Calculated properties

C17H17BrClNO3 [#2] by r²SCAN+rVV10 -> mean Bader basin volume (C) 9.6 Å³, mean Bader basin volume (H) 6.1 Å³, mean Bader basin volume (O) 15.9 Å³, mean Bader basin volume (N) 13.4 Å³, mean Bader basin volume (Br) 35.0 Å³, mean Bader basin volume (Cl) 30.6 Å³
intermetallic MgPd2Ga2 [#15] by r2SCAN meta-GGA -> mean Bader basin volume (Mg) 6.0 Å³, mean Bader basin volume (Pd) 21.7 Å³, mean Bader basin volume (Ga) 15.3 Å³
Na4LiPa3Se8 (sodium lithium protactinium selenide) [#166] by r²SCAN+rVV10 -> mean Bader basin volume (Na) 9.5 Å³, mean Bader basin volume (Li) 4.2 Å³, mean Bader basin volume (Pa) 21.5 Å³, mean Bader basin volume (Se) 37.4 Å³
C8H12ClCu [#2] by r²SCAN+rVV10 -> mean Bader basin volume (Cu) 14.4 Å³, mean Bader basin volume (C) 9.2 Å³, mean Bader basin volume (H) 6.7 Å³, mean Bader basin volume (Cl) 30.6 Å³
Mg2GaSi [Amm2] by r2SCAN meta-GGA -> mean Bader basin volume (Mg) 6.8 Å³, mean Bader basin volume (Ga) 30.1 Å³, mean Bader basin volume (Si) 33.0 Å³
PtBi2Se (platinum bismuth selenide) [#166] by r²SCAN+rVV10 -> mean Bader basin volume (Pt) 24.7 Å³, mean Bader basin volume (Bi) 23.6 Å³, mean Bader basin volume (Se) 27.8 Å³
intermetallic Zr5CuIn3 [#189] by r2SCAN meta-GGA -> mean Bader basin volume (Zr) 17.7 Å³, mean Bader basin volume (Cu) 19.2 Å³, mean Bader basin volume (In) 28.5 Å³
PuRu2SiC [#63] by r2SCAN meta-GGA -> mean Bader basin volume (Pu) 18.6 Å³, mean Bader basin volume (Ru) 16.6 Å³, mean Bader basin volume (Si) 12.9 Å³, mean Bader basin volume (C) 11.1 Å³